Computed values

With r2SCAN+rVV10, we obtain for Ca3InBi2N [Immm] a single-crystal elastic constant C11 of 86.8 GPa, a single-crystal elastic constant C12 of 31.9 GPa, a single-crystal elastic constant C13 of 30.5 GPa, a single-crystal elastic constant C22 of 116 GPa, a single-crystal elastic constant C23 of 17.2 GPa and a single-crystal elastic constant C33 of 104 GPa. Calculations on Ca2Mg3Ir2Ga [Cm] with DFT (r2SCAN) yield a single-crystal elastic constant C46 of 4.3 GPa. With DFT (r2SCAN), we obtain for Fe2Sb3Te [Pm] a single-crystal elastic constant C44 of 54.5 GPa, a single-crystal elastic constant C55 of 96.6 GPa, a single-crystal elastic constant C66 of 81.1 GPa, a single-crystal elastic constant C15 of 0.7 GPa, a single-crystal elastic constant C25 of -3.3 GPa and a single-crystal elastic constant C35 of 0.5 GPa. With r2SCAN+U+rVV10, we obtain for NiF3 [C2/m] a single-crystal elastic constant C11 of 121 GPa, a single-crystal elastic constant C12 of 43.5 GPa, a single-crystal elastic constant C13 of 17.9 GPa, a single-crystal elastic constant C22 of 117 GPa, a single-crystal elastic constant C23 of 8.1 GPa and a single-crystal elastic constant C33 of 37.7 GPa. Calculations on Y4Bi2AsSe [P2/m] with r2SCAN+rVV10 yield a single-crystal elastic constant C44 of 61.8 GPa, a single-crystal elastic constant C55 of 61.0 GPa, a single-crystal elastic constant C66 of 45.3 GPa, a single-crystal elastic constant C15 of -19.0 GPa, a single-crystal elastic constant C25 of 19.2 GPa and a single-crystal elastic constant C35 of 0.0 GPa. With DFT (r2SCAN), we obtain for CaGe(SO4)3 [R3c] a single-crystal elastic constant C11 of 111 GPa, a single-crystal elastic constant C12 of 38.5 GPa, a single-crystal elastic constant C13 of 63.5 GPa, a single-crystal elastic constant C33 of 90.5 GPa, a single-crystal elastic constant C44 of 52.9 GPa and a single-crystal elastic constant C14 of -16.5 GPa. Calculations on Pd5AlGe [P4/mmm] with DFT (r2SCAN) yield a single-crystal elastic constant C11 of 231 GPa, a single-crystal elastic constant C12 of 137 GPa, a single-crystal elastic constant C13 of 144 GPa, a single-crystal elastic constant C33 of 227 GPa, a single-crystal elastic constant C44 of 80.4 GPa and a single-crystal elastic constant C66 of 81.9 GPa. With DFT (r2SCAN), we obtain for Sc4NiPt2Ag [R-3m] a single-crystal elastic constant C11 of 188 GPa, a single-crystal elastic constant C12 of 99.9 GPa, a single-crystal elastic constant C13 of 92.7 GPa, a single-crystal elastic constant C33 of 184 GPa, a single-crystal elastic constant C44 of 36.4 GPa and a single-crystal elastic constant C14 of -6.0 GPa.